First-principles data

a parallel bilayer of MoSi2N4 in AbBcBbA BcCaCcB stacking (under a vertical pressure of 1 GPa, sites lettered from the bottom, anions in capitals) was studied in LDA (remark: not checked against measurements), where its VBM relative to the vacuum level above equals -5.342 eV and its E_CBM − E_vac (top side) equals -3.805 eV.